DFT results

At the PBE+rVV10L level, a two-dimensional (2D) nanosheet of NbSeTe [#186] (3L) (remark: doubtful) shows a work function Φ of 5.06 eV. According to WC, the (11-20) surface of BaNa9 [P-6m2] (3.9 Å film) has a work function Φ of 1.98 eV. According to PBEsol, the (110) surface of Fe [Fm-3m] (6.0 Å film) (remark: doubtful) has a work function Φ of 4.48 eV. In the lab, Fe (phase not stated) shows a work function of 4.5 eV (single crystal, (110) face, stepped surface). According to r2SCAN, a (0001)-oriented film of HfSn₂ (≈13-Å-thick layer) has a work function Φ of 4.03 eV. According to PBEsol, the (112̄0) surface plane of WC-type VN (d_slab = 5.4 Å) has a work function Φ of 4.14 eV. Experiment gives VN (Fm-3m) a work function of 2.75 eV (thermionic emission). According to rVV10, a two-dimensional (2D) nanosheet of vulcanite CuTe [#59] (4L) (remark: doubtful) has a work function Φ of 4.73 eV. At the LDA level, a (110)-oriented film of ordered Mg₀.₅Zn₀.₅O (around 8 Å thick, {100} surface in the parent cubic setting, substitutional Hg on the outermost Zn sites) shows a work function Φ of 3.59 eV. At the rev-vdW-DF2 level, the (110) surface plane of Ta₂MoCo [#225] (d_slab = 4.5 Å) shows a work function Φ of 4.59 eV. According to PBEsol, the (010) surface of Pt3Se4Te2 [C2/m] (5.8 Å film) has a work function Φ of 5.26 eV. At the r2SCAN level, the (001) surface plane of TaSi₂ [#139] (d_slab = 4.1 Å) shows a work function Φ of 4.39 eV. In the lab, TaSi2 (P6222) shows a work function of 4.71 eV (298 K). At the r2SCAN level, the (001) surface plane of B31 MnP (d_slab = 8.8 Å) (remark: doubtful) shows a work function Φ of 5.09 eV. At the PBE+D3(BJ) level, a two-dimensional (2D) nanosheet of Cd₂AsI [#156] (3L) (remark: doubtful) shows a work function Φ of 4.29 eV. At the PBE+D3(BJ) level, a sheet of TaWSe4 [C2/m] (2 layers) shows a work function Φ of 5.32 eV. At the LDA level, the (0001) surface plane of hcp In (d_slab = 10.5 Å) shows a work function Φ of 4.01 eV. Experiment gives In (tetragonal, I4/mmm) a work function of 4.12 eV. According to HSE03, an As dopant on a S site (As_{S}) in a sheet of Cu₂WS₄ (with 25% arsenic) (remark: doubtful) has a work function Φ of 5.90 eV. At the AM05 level, the (112̄0) surface plane of alpha-Ti [#194] (d_slab = 10.3 Å) shows a work function Φ of 3.18 eV. Measurements on Ti (P63/mmc) find a work function of 4.1 eV (polycrystal, preferred literature value). According to PBEsol, the (110) surface plane of BaPbSO₆ [#216] (d_slab = 5.9 Å) (remark: doubtful: the cells may differ in a second way, such as a distortion that only some of them made, so their differences needn't come from the stated change) has a work function Φ of 3.75 eV. According to PBEsol, the (11-20) surface of Al2CS [R3m] (5.1 Å film) has a work function Φ of 4.43 eV. At the PBE level, the (110) surface plane of B2 RuAl [#221] (d_slab = 4.2 Å) shows a work function Φ of 4.70 eV. According to r2SCAN, the (001) surface plane of Ta₂WSi₆ [#21] (d_slab = 19.6 Å) has a work function Φ of 4.01 eV. According to r2SCAN, the (010) surface plane of CaBAs [#12] (d_slab = 5.3 Å) has a work function Φ of 3.16 eV. According to PBE, the (10-10) surface of anti-CdI2-type Ti2O [P-3m1] (15.3 Å film) has a work function Φ of 3.63 eV. At the r2SCAN level, the (100) surface plane of NiSi [#59] (d_slab = 10.4 Å) shows a work function Φ of 4.74 eV. Measurements on NiSi (Pnma) find a work function of 4.84 eV (approximate value). According to PBEsol, the (101) surface plane of ThCr2Si2-type LaCo₂P₂ [#139] (d_slab = 3.5 Å) has a work function Φ of 4.53 eV. According to PBEsol, a (001)-oriented film of TiSi₂ (about 9 Å thick, with hafnium in place of the outermost titanium) has a work function Φ of 3.40 eV. According to LDA, the (100) surface plane of tetragonal ZrAl₃ (d_slab = 8.0 Å) has a work function Φ of 4.43 eV. In the lab, ZrAl3 (phase not stated) shows a work function of 3.31 eV (1400 K, approximate). According to r²SCAN+D3(BJ), a two-dimensional (2D) nanosheet of TiOBr [#59] (2L) has a work function Φ of 4.83 eV. At the LDA level, the (112̄0) surface plane of WC-type WN (d_slab = 7.1 Å) shows a work function Φ of 4.56 eV. Measurements on WN (phase not stated) find a work function of 5 eV. At the r2SCAN level, the (112̄0) surface plane of TaMoC₂ [#187] (d_slab = 4.4 Å) shows a work function Φ of 4.23 eV. According to PBEsol, the (0001) surface of Pt2Si3 [P63/mmc] (12.0 Å film) has a work function Φ of 4.39 eV. According to PBEsol, the (112̄0) surface plane of NbSi₃C₄ [#156] (d_slab = 4.7 Å) has a work function Φ of 4.63 eV. According to PBE, the (11-20) surface of TaNbC [P3m1] (7.8 Å film) has a work function Φ of 3.50 eV.